DFT results

Mg₂Sn₃O₈ (space group C2/m)
functional: r2SCAN
bulk modulus: 128 GPa